Simulation summary

optB88-vdW run on hexagonal MoReS4 (#187), 6 GPa finished: calculated bandgap = 0.00 eV
HSE06@PBE run on β-silicon carbide finished: calculated minimum direct energy gap = 5.737 eV; vs experiment: smallest direct gap = 6.0 eV (3C, 298 K)